First-principles data

Sc4Zn3Si [R-3m, rhombohedral]; PET-OMat-S (machine-learned potential); wavenumber of the lowest-lying optical phonon at the Brillouin zone centre (negative if imaginary) 91.08 cm⁻¹
RhPt2Ge4 [C2/m]; SevenNet-0 (machine-learned potential); average volume per atom 17.0 Å³ per atom
V3WAl2C2 [P3m1, trigonal], Mo-for-vanadium substitution (Mo_V) (site 3 of 3), 1/12 substitution; vdW-DF; D(E) averaged from about 0.4 eV below to about 0.4 eV above E_F 0.583 states/eV per atom
lutetium oxybromide [R-3m, rhombohedral], free-standing 2D crystal, layer count 2; optB88-vdW; ionization potential 7.39 eV
Ba2Au3Ge [Pmm2], neutral Au vacancy (next to 1 Au and 2 Ge), 24-atom cell; r²SCAN; D(E) averaged from about 0.4 eV below to about 0.4 eV above E_F 0.535 states/eV per atom
AgHg2InS4 [Cm, monoclinic], (010)-oriented surface, 8.2 Å slab; GGA-PBEsol; ionization potential 5.56 eV
CaAgAuSiS4 [C2, monoclinic]; r²SCAN; harmonic average of the effective mass of holes over crystal directions 0.452 m0; median ħω of optical transitions 6.008 eV
W3MoC4, (100) slab, thickness ≈ 7 Å, indexed as {11-20} in the underlying hexagonal cell, Cr substituted for the outermost Mo; GGA-PBEsol; WF 4.69 eV
MnFe2Ni3 [C2/m, monoclinic]; GGA-PBEsol (remark: doubtful: a reported test of magnetic order or of stability may not show what is said of it); total magnetic moment per atom 0.48 μ_B/atom
Cu2Al3 [P-3m1, trigonal], Ir-for-Cu substitution (Ir_Cu), 1/12 substitution; r²SCAN (remark: doubtful); substitution energy -2.59 eV
Ca4Zn3 [Fmmm, orthorhombic]; GGA-PBEsol; average volume per atom 26.5 Å³ per atom
thallium tin trichloride [R3c, rhombohedral], neutral Tl vacancy (V_Tl), 30 atoms/cell; HSE; calculated width of the largest electronic gap close to E_F 1.792 eV; calculated highest occupied to lowest unoccupied eigenvalue gap 0.000 eV
SrAuAg [P-6m2, hexagonal], (11-20)-oriented surface, 11.8 Å slab; r²SCAN (remark: doubtful); WF 3.33 eV
Fr5HF4 [I4/m, tetragonal]; GGA-PBEsol (remark: without LO-TO splitting); highest optical phonon frequency at Γ 536 cm⁻¹
Si7C5Ge2 [Imm2, orthorhombic], neutral Si self-interstitial (Si_i), 28 atoms/cell; r2SCAN-L; D(E) averaged from about 0.4 eV below to about 0.4 eV above E_F 0.119 states/eV per atom
MoW2Ni3P3 [Amm2, orthorhombic]; BEEF-vdW; average volume per atom 12.4 Å³ per atom
Cs2KMoF6 [Fm-3m], neutral F vacancy, 30-atom cell; GGA-PBEsol; total spin moment m_s of the cell 10 μ_B; maximum local spin moment 2.109 μ_B
Ca6ZnAl [I4/mmm, tetragonal], (100)-oriented surface, 10.5 Å slab; r2SCAN+rVV10; D(E) averaged from about 0.2 eV below to about 0.2 eV above E_F 0.716 states/eV per atom
Nb4VC2N3 [P3m1]; r²SCAN; a-axis lattice constant 2.958 Å; c lattice constant 14.09 Å
Mg4CoRh3Si2 [Amm2, orthorhombic]; HSE; calculated band-gap energy 0.00 eV
GaAl2AsSb2 [P3m1, trigonal], Sn-for-Al substitution (Sn_Al) (site 1 of 4), 1/16 substitution; AM05 (remark: doubtful: it includes the strain energy of another functional's geometry); substitution energy 0.77 eV
SrPtAl2 [R-3m, rhombohedral], (11-20)-oriented surface, 8.6 Å slab; HSE; WF 3.65 eV
Cd3HgSe4 [Pm, monoclinic], neutral Se vacancy (V_Se) (site 1 of 4), 32 atoms/cell; DD-RSH-CAM; calculated width of the largest electronic gap close to E_F 2.055 eV; calculated highest occupied to lowest unoccupied eigenvalue gap 2.055 eV
Cs4O5At [I4, tetragonal], F-for-O substitution (F_O) (site 2 of 2), 1/15 substitution; GGA-PBEsol; D(E) averaged from about 0.4 eV below to about 0.4 eV above E_F 0.220 states/eV per atom